r2SCAN molecular dynamics gives one impact of a neutral 15 eV He atom on adsorbate-free W(100) (incidence ⊥ surface, top-layer W 1.19 Å off the incident axis, another W 1.11 Å off it at depth 1.5 Å, slab T = 0 K, depth from the top host atom (+ below, − above)) (remark: one trajectory, not a mean) a depth z of the projectile 0.5 fs into the simulation of -3.27 Å, a depth z of the projectile 2.9 fs into the simulation of -2.62 Å, a depth z of the projectile 5.3 fs into the simulation of -1.97 Å, a depth z of the projectile 7.8 fs into the simulation of -1.32 Å, a depth z of the projectile 10.4 fs into the simulation of -0.68 Å and a depth z of the projectile 13.5 fs into the simulation of -0.11 Å.
r2SCAN molecular dynamics predicts that one impact of a neutral 6.8 eV Xe atom on bare Pt(111) (incident at 45° from the normal, on a line that passes 1.69 Å from Pt at the top and 0.41 Å from Pt at the top, slab at 0 K, depths below the host's highest atom, negative above it) (remark: one trajectory, not a mean) has a depth z of the projectile 1.3 fs into the simulation of -4.27 Å, a depth z of the projectile 24 fs into the simulation of -3.76 Å, a depth z of the projectile 44.4 fs into the simulation of -3.30 Å, a depth z of the projectile 64.8 fs into the simulation of -2.84 Å, a depth z of the projectile 85.6 fs into the simulation of -2.39 Å and a depth z of the projectile 104 fs into the simulation of -2.10 Å.